Computed values

amorphous HfO2 with 6.7 OH per nm², then modified (OH replaced by Cl: 5.0 per nm²), recoil ejection of Cl from the surface, kick along the outward normal to the Cl atom, which has 3 Cl-Hf bonds to the surface and lies 2.01 Å below the highest atom, 1.19 nm² cell at 0 K
functional: r2SCAN+rVV10 on r2SCAN geometries
remark: not checked against measurements; a learned potential made the glass
vertical dissociation energy for removing a neutral chlorine atom at fixed geometry: 5.80 eV

initially bare Si(100), with buckled dimers (p(2×2)), then modified (added HCl: 1.7 per nm²), recoil ejection of H from the surface, kick along the outward normal to the H atom, which has 1 H-Si bond to the surface and lies 0.51 Å below the highest atom, 1.18 nm² cell at 0 K
functional: HSE06 on r2SCAN geometries
remark: the same calculation in r2SCAN missed its lab check on differences between elements' cohesive energies
vertical dissociation energy for removing a neutral hydrogen atom at fixed geometry: 3.49 eV

HCl-dosed clean amorphous InGaZnO₄, 0.9 HCl/nm², recoil ejection of Cl from the surface, outward normal impulse on an outermost chlorine atom bound to the surface via 2 zinc neighbors, 1.16 nm² simulation cell at 0 K
functional: r2SCAN
remark: not checked against measurements; not converged with the k-mesh; a learned potential made the glass
vertical dissociation energy for removing a neutral chlorine atom at fixed geometry: 4.67 eV

initially bare MgO(100) surface with O replaced by 2 F (0.7 per nm²), recoil ejection of MgF2 from the surface, outward kick normal to the surface on all of MgF₂ including shared ligands, 4 Mg-O and 5 F-Mg bonds to the surface, Mg 1.41 Å below the highest atom, A = 1.41 nm², T = 0 K
functional: r2SCAN
remark: not checked against measurements
energy to remove a neutral MgF₂ fragment to infinity without any relaxation: 13.91 eV

fluorinated rutile GeO2(110), with 5.6 terminal F and 5.6 bridging F per nm², recoil ejection of GeF from the surface, collective outward-normal kick to GeF including bridging ligands, 4 Ge-O, 1 Ge-F and 1 F-Ge surface bonds, Ge 1.96 Å below the highest atom, 1.07 nm² cell, 0 K
functional: RPBE on r2SCAN geometries
remark: not checked against measurements
energy to remove a neutral GeF fragment to infinity without any relaxation: 10.51 eV

clean Mo(100) + 10.1 F/nm², recoil ejection of Mo from the surface, surface-normal outward recoil, Mo with 9 Mo-Mo / 2 Mo-F bonds to the surface, 1.43 Å below the topmost atom, lateral cell 0.79 nm², 0 K
functional: r2SCAN+rVV10 on r2SCAN geometries
remark: the same calculation in r2SCAN missed its lab check on differences between elements' cohesive energies
vertical dissociation energy for removing a neutral molybdenum atom at fixed geometry: 8.49 eV

wurtzite-phase ZnO (101̄0), bare prior to replacing O with 2 Cl (4.5 per square nanometre), recoil ejection of ZnCl from the surface, collective outward-normal kick to ZnCl including bridging ligands, 1 Zn-O, 2 Zn-Cl and 1 Cl-Zn surface bonds, Zn 1.23 Å below the highest atom, 1.34 nm² cell, 0 K
functional: r2SCAN+rVV10 on r2SCAN geometries
remark: not checked against measurements
energy to remove a neutral ZnCl fragment to infinity without any relaxation: 6.63 eV

2×1 reconstructed Si₀.₅Ge₀.₅(100) surface, each dimer atom bearing one H, with O added at a density of 3.3 per square nanometre, recoil ejection of SiH from the surface, kick along the outward surface normal applied to SiH as a unit, 1 Si-Ge and 2 Si-O surface bonds, Si 1.36 Å beneath the topmost atom, 1.22 nm² supercell, T = 0 K
functional: HSE06 on r2SCAN geometries
remark: not checked against measurements
energy to remove a neutral SiH fragment to infinity without any relaxation: 11.23 eV